Simulation summary

near-interfacial V_O defect with one N atom added, a-Hf₀.₅Zr₀.₅O₂ on a-SiO₂, depth in a-Hf₀.₅Zr₀.₅O₂ = 1.2 Å, relative to interface 1 / HSE06 (remark: one site in one model; a metastable level; the defect moves or rebonds away from this site; includes a wider rearrangement of the stack; this method missed its lab check) / +1/0 CTL referenced to the VBM of amorphous Hf₀.₅Zr₀.₅O₂ 1.89 eV